Computed values

OH-terminated α-cristobalite SiO₂(101) with 4.9 single Si-OH groups per nm², band of the O-H stretch of OH bonded to Si (the higher in wavenumber of 2 such; one mode per cell) at the reacting site after the step O-H* + SiH2I2 → O-SiH2I* + HI, computational cell 1.6 nm² in area
functional: PBEsol
remark: the product may have lower forms
avg. bond length (stretching bonds): 0.970 Å

(2×1)-reconstructed Si(100) surface with each dimer capped by one OH and one H and all OH on the same side of the row, band of the antisymmetric Mo-O stretch of O bonded to Mo (one mode per cell) at the reacting site after the step O-H* + MoO2Cl2 → O-MoO2Cl* + HCl, computational cell 1.2 nm² in area
functional: r2SCAN+rVV10
remark: the product may have lower forms
avg. bond length (stretching bonds): 1.688 Å
k∥ (Cartesian, interatomic, along the bond): 48.0 eV/Å²